crystal; system; theory; Si–F distance to the leaving group [Å]
the intermediate in the aqueous cleavage of the Si-F bond of Si(OH)3-F by OH⁻; "6 further explicit waters, etchant at 1 mol/L, associative path; at this point: adduct"; B3LYP-D4/C-PCM; 1.730